First-principles data

## Mo substituting for Al at the Σ5 (310)[001] symmetric tilt grain boundary in CsCl-type RuAl, 1.18 solute atoms per nm²
DFT-PBEsol results
remark: not checked against measurements; the solute's site lies off the boundary plane
segregation energy from the same sort of site in bulk RuAl (negative if bound) at the most stable site: 0.36 eV